Th2Mn2Si2C in C2/m was studied in DFT (r2SCAN), where its worst-axis resistivity scaling figure of merit ρ0 × λ equals 33.3 ×10⁻¹⁶ Ω m². Ca8PdCu2 in Cm was studied in DFT (r2SCAN), where its worst-axis resistivity scaling figure of merit ρ0 × λ equals 32.3 ×10⁻¹⁶ Ω m². Within DFT (r2SCAN), Sr2Pd2Zn in Immm is found to have a worst-axis resistivity scaling figure of merit ρ0 × λ of 21.0 ×10⁻¹⁶ Ω m². Within DFT (r2SCAN), Ta10Ga6B in P-31m is found to have a worst-axis resistivity scaling figure of merit ρ0 × λ of 34.9 ×10⁻¹⁶ Ω m². Ti2Mn in I4/mmm was studied in DFT (r2SCAN), where its worst-axis resistivity scaling figure of merit ρ0 × λ equals 15.7 ×10⁻¹⁶ Ω m² and its charge-current spin polarization Pj equals 50 %. Within DFT (r2SCAN), ZrNb3Rh6 in P2_1/m is found to have a worst-axis resistivity scaling figure of merit ρ0 × λ of 26.1 ×10⁻¹⁶ Ω m². Within DFT (r2SCAN), AgZn in Cmmm is found to have a worst-axis resistivity scaling figure of merit ρ0 × λ of 8.99 ×10⁻¹⁶ Ω m². LaGa3Ge in Cmcm was studied in DFT (r2SCAN), where its worst-axis resistivity scaling figure of merit ρ0 × λ equals 32.3 ×10⁻¹⁶ Ω m².